Simulation summary

C₁₀H₆N₂O₄ (P-1, triclinic) | r²SCAN+rVV10 | bulk modulus B: 13 GPa
Sr₂Ag₄SnBi₃ (P-4m2, tetragonal) | r²SCAN+rVV10 | number of 6s electrons per bismuth atom in filled states: 1.8 | occupied Bi 6s band centre relative to EF: -11.14 eV | number of 6p electrons per bismuth atom in filled states: 4.1 | occupied Bi 6p band centre relative to EF: -2.65 eV